PdPt3Ni4Sn8 [I4mm] / DFT (PBEsol) (remark: doubtful: the cell and its end members may not have kept one structure) / energy of mixing from PdNiSn2 and PtNiSn2 in the P4mm structure: 0.040 meV/atom